HfTaSe (001) (P4/nmm, tetragonal)
functional: optB86b-vdW
work function: 4.18 eV

V3GeC (Cmcm), (130) surface
functional: r²SCAN+rVV10
work function: 4.60 eV

V2InN (10-13) (P6_3/mmc, hexagonal)
functional: DFT (PBEsol)
work function: 4.27 eV

La2Ni2Ag (010) (Cmmm, orthorhombic), spin polarisation off
functional: r²SCAN+rVV10
work function: 3.60 eV

W2Si (Fddd), (010) surface
functional: DFT (PBEsol)
work function: 4.37 eV

Zr2Se (Pnnm), (010) surface
functional: r²SCAN+rVV10
work function: 3.63 eV

La3CuSn2 (Pnma), (101) surface
functional: r²SCAN+rVV10
work function: 2.74 eV

Ca2Au2Bi (041) (Cmmm, orthorhombic)
functional: r²SCAN+rVV10
work function: 3.38 eV

Zr2CoAl3 (11-23) (R-3m, rhombohedral)
functional: DFT (r2SCAN)
work function: 4.02 eV

TaNi5Zn2 (112) (I4/mmm, tetragonal), spin polarisation off
functional: DFT (r2SCAN)
work function: 4.52 eV

Zr6O2N (102) (Pnnm, orthorhombic)
functional: DFT (r2SCAN)
work function: 2.99 eV

Sc2S (10-11) (R-3m, rhombohedral)
functional: r²SCAN+rVV10
work function: 3.00 eV